r2SCAN gives tetragonal GaWCo2 [P4/mmm, #123] a resistivity times mean free path along worst axis of 17.7 ×10⁻¹⁶ Ω m².
r2SCAN+U gives triclinic Mn12O7F17 [P1, #1] an electron density of states mass of 5.8 m_e, an effective density of conduction states at 300 K of 3.5e+20 per cm³, a distance to the next conduction band of its spin of 0.12 eV, a hole mass of 2.3 m_e, a hole density of states mass of 4.6 m_e and an effective density of valence states at 300 K of 2.4e+20 per cm³.